{"formula": "InGa2Al3P6", "sg": "Pmm2, #25", "xc": "DFT-r2SCAN", "formation energy [eV per atom]": -0.6}
{"formula": "Sc3In4Si2", "sg": "P-62m, #189", "xc": "DFT-r2SCAN", "formation energy [eV per atom]": -0.3}
{"formula": "Sc4Cu3", "sg": "R-3m", "xc": "BEEF-vdW", "remark": "doubtful: it includes the strain energy of another functional's geometry", "formation energy [eV per atom]": -0.1}
{"formula": "lanthanum fluoroselenide (LaSeF)", "sg": "P-6m2, #187", "xc": "DFT-r2SCAN", "formation energy [eV per atom]": -3.4}
{"formula": "NaScPb2O6", "sg": "R3, #146", "xc": "r2SCAN+rVV10", "formation energy [eV per atom]": -1.9}
{"formula": "Sc2GeSe", "sg": "R-3m", "xc": "PET-MAD-S 1.6 (machine-learned potential)", "formation energy [eV per atom]": -1.4}
{"formula": "Ba2CaPb3S6", "sg": "C2/m, #12", "xc": "DFT-PBEsol", "formation energy [eV per atom]": -1.3}
{"formula": "LaSe2Cl2", "sg": "C2/m, #12", "xc": "HSE06+D3(BJ)", "formation energy [eV per atom]": -1.7}
{"formula": "GaIn3Sb3As", "sg": "Pmm2, #25", "xc": "DFT-PBEsol", "formation energy [eV per atom]": -0.1}
{"formula": "BeSnPAs", "sg": "I212121, #24", "xc": "DFT-HSE06", "formation energy [eV per atom]": -0.3}
{"formula": "LuSc3C2F4", "sg": "Cm, #8", "xc": "rVV10", "formation energy [eV per atom]": -2.5}
{"formula": "MoPt", "sg": "P4/nmm, #129", "xc": "DFT-HSE06", "formation energy [eV per atom]": -0.2}
{"formula": "Ti3S3Se2Te", "sg": "P3m1, #156", "xc": "r2SCAN+rVV10", "formation energy [eV per atom]": -1.4}
{"formula": "IrNiCu4", "sg": "P4/mmm, #123", "xc": "SCAN+rVV10", "formation energy [eV per atom]": 0.1}
{"formula": "HgInBr", "sg": "F-43m, #216", "xc": "DFT-PBEsol", "formation energy [eV per atom]": -0.4}
{"formula": "Lu2AuZn", "sg": "Pm", "xc": "r2SCAN+SOC", "remark": "doubtful: it includes the strain energy of another functional's geometry", "formation energy [eV per atom]": -0.7}
{"formula": "InAlSe3", "sg": "Cc", "xc": "DFT-HSE06", "formation energy [eV per atom]": -0.8}
{"formula": "TeSO4", "sg": "Ima2, #46", "xc": "r2SCAN+D4", "formation energy [eV per atom]": -1.1}
{"formula": "K2PdClBr3", "sg": "Amm2, #38", "xc": "DFT-HSE06", "formation energy [eV per atom]": -1.4}
{"formula": "Zr2GaC", "sg": "R3m", "xc": "DFT-HSE06", "remark": "doubtful: it includes the strain energy of another functional's geometry", "formation energy [eV per atom]": -0.8}
{"formula": "BaPb3Se4", "sg": "Cmmm, #65", "xc": "PET-MAD-S 1.6 (machine-learned potential)", "formation energy [eV per atom]": -1.1}
{"formula": "tribarium silicate (Ba3SiO5)", "sg": "P-43m, #215", "xc": "r2SCAN+D4", "formation energy [eV per atom]": -3.1}
{"formula": "CaLa2VO6", "sg": "R-3, #148", "xc": "DFT-PBEsol", "formation energy [eV per atom]": -3.1}
{"formula": "In3AlAsSb3", "sg": "Amm2, #38", "xc": "PET-MAD-S 1.6 (machine-learned potential)", "formation energy [eV per atom]": -0.3}
{"formula": "Ta3TiRh2", "sg": "P4mm", "xc": "DFT-PBEsol", "formation energy [eV per atom]": -0.3}
{"formula": "Ca2AgIn", "sg": "P4/mmm, #123", "xc": "TPSS", "formation energy [eV per atom]": -0.4}
{"formula": "ScPt2Ag", "sg": "I4/mmm, #139", "xc": "DFT-r2SCAN", "formation energy [eV per atom]": -0.9}
{"formula": "Mg3ZnO4", "sg": "P-43m", "xc": "SevenNet-0 (machine-learned potential)", "formation energy [eV per atom]": -2.3}
{"formula": "BaSrCdAs2", "sg": "Cmc21, #36", "xc": "DFT-r2SCAN", "formation energy [eV per atom]": -1.2}
{"formula": "dibismuth triselenide (Bi2Se3)", "sg": "P-3m1, #164", "xc": "r2SCAN+D4", "formation energy [eV per atom]": -0.4, "expt.": "Bi2Se3 (R-3m): formation enthalpy = -33.45 kcal/mol, or -0.2901 eV/atom (298 K, thermochemical measurement)"}
{"formula": "CaCuSn", "sg": "P4/nmm", "xc": "DFT-PBEsol", "formation energy [eV per atom]": -0.5}
{"formula": "GaAlSb2", "sg": "I-42d, #122", "xc": "r2SCAN+D3(BJ)", "remark": "doubtful: it includes the strain energy of another functional's geometry", "formation energy [eV per atom]": -0.2}